Computed values

| crystal | symmetry | system | method | result |
|---|---|---|---|---|
| tetragonal ZnSc₂C | P4/nmm | spin-orbit: if heavy | r²SCAN | 300 K resistivity of 8-nm-wide square nanowires from r2SCAN, corrected for spin-orbit interaction where applicable 39.2 μΩ cm |
| Nb₂CAs MAX phase | P6₃/mmc | spin-orbit: if heavy | r²SCAN | 300 K resistivity of 8-nm-wide square nanowires from r2SCAN, corrected for spin-orbit interaction where applicable 25.8 μΩ cm |
| hexagonal AlTiB₄ | P6/mmm | spin-orbit: if heavy | r²SCAN | 300 K resistivity of 8-nm-wide square nanowires from r2SCAN, corrected for spin-orbit interaction where applicable 22.9 μΩ cm |
| tetragonal Ti₄ScN₄ | I4/m | spin-orbit: if heavy | r²SCAN | 300 K resistivity of 8-nm-wide square nanowires from r2SCAN, corrected for spin-orbit interaction where applicable 26.8 μΩ cm |
| tetragonal MoV₄C₄ | I4/m | spin-orbit: if heavy | r²SCAN | 300 K resistivity of 8-nm-wide square nanowires from r2SCAN, corrected for spin-orbit interaction where applicable 54.6 μΩ cm |
| orthorhombic CuRh₅Y₆ | Cmmm | - | r²SCAN | 300 K resistivity of 8-nm-wide square nanowires from r2SCAN, corrected for spin-orbit interaction where applicable 28.9 μΩ cm; Drude relaxation time at 300 K (r2SCAN, with any spin-orbit correction) 20.1 fs; electrical resistivity due to phonon scattering at 77 K in the Ziman approximation, using r2SCAN with any correction for spin-orbit interaction 2.67 μΩ cm; plasma frequency ωp (r²SCAN, with any spin-orbit correction) 4.15 eV; phonon-limited TCR at 300 K (r2SCAN, including any SOC correction) 0.350 % per K; resistivity anisotropy ρ_max/ρ_min (r2SCAN, with any spin-orbit correction) 1.17 |
| orthorhombic PdRh₂Si | Pnma | spin-orbit: if heavy | r²SCAN | 300 K resistivity of 8-nm-wide square nanowires from r2SCAN, corrected for spin-orbit interaction where applicable 43.4 μΩ cm |
| tetragonal ZnCu₂Ni | I4/mmm | spin-orbit: if heavy | r²SCAN | 300 K resistivity of 8-nm-wide square nanowires from r2SCAN, corrected for spin-orbit interaction where applicable 11.9 μΩ cm |